Computed values

[r2SCAN meta-GGA] amorphous-phase InGaZnO4, 13 O atoms (those within 4 Å of the defect) at an O vacancy (charge +2; the missing O was bonded to 1 In and 2 Ga; nearest metals Ga at 1.9 Å, Ga at 2.2 Å, In at 2.3 Å, Zn at 2.8 Å and Zn at 2.9 Å) (remark: not checked against measurements; a learned potential made the glass; without the cell's charged background, about 0.2 eV higher per unit of positive charge): mean initial-state O 1s binding-energy shift (relative to the same atoms without the defect) = 0.19 eV